[one-shot HSE06 on r2SCAN+rVV10 orbitals and geometries] isolated slab with 6 metal-atom layers built from bulk ferroelectric Pca21 HfO₂ in the (001) orientation, polar axis c, with 1 NH3 taken up on each face per 26 Å² cell, faces named by its polarization as cut (remark: not checked against measurements; the film left that phase as it relaxed, and what it became depends on the search; sensitive to the arrangement of H; the k-mesh can miss a band edge): IE (positive polar face) = 6.12 eV, ionization energy of the negative polar surface = 6.12 eV, P+ surface electron affinity = 0.95 eV, P− surface electron affinity = 0.95 eV, calculated band gap (counting any surface states) = 5.17 eV
[HSE06 on r2SCAN+rVV10 geometries] isolated slab with 6 metal-atom layers built from bulk ferroelectric Pca21 Hf₀.₅Zr₀.₅O₂ in the (011) orientation, polar axis c, Hf and Zr in alternate planes, 1×2 cell, with 1 × (O²⁻ added on the positive face and O²⁻ taken off on the negative face) per 75 Å² cell (remark: this method missed its lab check; the k-mesh can miss a band edge): bulk-referenced IP on the positive side of the polarization = 7.11 eV, IP (bulk VBM, P⁻ surface) = 6.79 eV
[one-shot HSE06 on r2SCAN+rVV10 orbitals and geometries] a free-standing (111) film of 3 cation layers cut from monoclinic (P21/c) ZrO2, with 4 H2O taken up on each face per 49 Å² cell (remark: this method missed its lab check; sensitive to the arrangement of H; the k-mesh can miss a band edge): ionization energy from the bulk VBM averaged over both surfaces = 7.10 eV
[r2SCAN+rVV10] a free-standing (101) film of 6 cation layers cut from rutile (P42/mnm) TiO2, 2×1 cell, with 3 H2O taken up on each face per 50 Å² cell (remark: the same calculation in HSE06 missed its lab check; sensitive to the arrangement of H; the k-mesh can miss a band edge): E_vac − E_VBM(bulk) on the side with the higher vacuum level = 6.25 eV, IP (bulk VBM, lower-vacuum-level side) = 6.17 eV
[r2SCAN+rVV10] free-standing (110) film of 8 cation layers cut from zinc blende (F-43m) ZnO, indexed on a 4.5 × 4.5 × 4.5 Å cell, bare (remark: the same calculation in HSE06 missed its lab check; the k-mesh can miss a band edge): ionization energy from the bulk VBM averaged over both surfaces = 6.23 eV
[one-shot HSE06 on r2SCAN+rVV10 orbitals and geometries] unsupported (112̄0) slab of corundum-type α-Ga₂O₃ (space group R3̄c) containing 6 cation layers, indexed on a 5.0 × 5.0 × 13.4 Å cell, with 4 H2O taken up on each face per 39 Å² cell (remark: not checked against measurements; some molecules are loosely bound and turn easily; sensitive to the arrangement of H; the k-mesh can miss a band edge): higher of the two faces' vacuum levels minus the valence band edge energy = 8.15 eV, ionisation potential referenced to the lower of the two faces' vacuum levels = 8.12 eV, electron affinity (E_vac − EC), higher-E_vac face = 3.22 eV, electron affinity relative to the lower of the film's two vacuum levels = 3.19 eV, calculated band gap (counting any surface states) = 4.93 eV
[HSE06 on r2SCAN+rVV10 geometries] freestanding (100)-oriented cubic fluorite CeO₂ (Fm-3m) film 8 cation layers thick, bare (remark: this method missed its lab check; the k-mesh can miss a band edge): ionization energy from the bulk VBM averaged over both surfaces = 8.30 eV
[r2SCAN+rVV10] isolated slab with 6 metal-atom layers built from bulk ferroelectric Pca21 ZrO₂ in the (001) orientation, polar axis c, 1×2 cell, with 2 × (OH⁻ added on the positive face and H⁺ added on the negative face), doped with 1 Al for Zr and 1 interstitial H per 53 Å² cell, dopants in the outermost cation layer at the polarization's negative face (remark: not checked against measurements; sensitive to the arrangement of H; the k-mesh can miss a band edge): IE (positive polar face) = 6.65 eV, ionization energy of the negative polar surface = 7.15 eV, P+ surface electron affinity = 2.66 eV, P− surface electron affinity = 3.16 eV, calculated band gap (counting any surface states) = 3.98 eV